First-principles data

formula & symmetry & functional & formation energy [eV per atom] \\
\hline
NbMo3C3 & Pm-3m & r2SCAN & -0.15 \\
Co4VN5 & I-4 & r2SCAN & -0.17 \\